First-principles data

GGA-PBE gives Mg3N2O8 [P21/c] (under uniaxial strain of -1% in the [001] direction) (remark: doubtful) a hole effective mass (harmonic mean over directions) of 6.512 m0.
GGA-PBE gives an atomically thin sheet of BiCl3 (uniaxially strained in-plane by -1.6%, normal to a shortest lattice vector) (remark: doubtful) a hole effective mass (harmonic mean over directions) of 8.882 m0.
vdW-DF predicts that PbTiN2 [P4/nmm] (remark: doubtful: the gap is so narrow that the bands may be inverted) has a hole effective mass (harmonic mean over directions) of 0.335 m0.
GGA-PBEsol predicts that BaPbTi2O6 [Pm] (-1% (001) biaxial strain) has a hole effective mass (harmonic mean over directions) of 0.593 m0, a strain energy of 2.568 meV/atom and an avg. in-plane stress (+ = tension) of -3.179 GPa.
RPBE predicts that GeSi2O6 [C2] (remark: doubtful) has a hole effective mass (harmonic mean over directions) of 3.540 m0.
revPBE+D3 gives ordered Rb0.5K0.5Br0.5I0.5 [P4/mmm] (+1.2% (001) biaxial strain) a hole effective mass (harmonic mean over directions) of 1.555 m0, a strain energy of 0.881 meV/atom and an avg. in-plane stress (+ = tension) of 0.312 GPa.
WC predicts that TlGeI3 [Cmcm] has a hole effective mass (harmonic mean over directions) of 0.394 m0.
PW91 gives Li2MnV3O8 [R3m] a hole effective mass (harmonic mean over directions) of 2.438 m0 and a maximum site-projected spin moment of 4.263 μB.